Computed values

* monoclinic YPtSiGe (space group C2/m): DFT (r2SCAN) average volume per atom 18.8 A^3/atom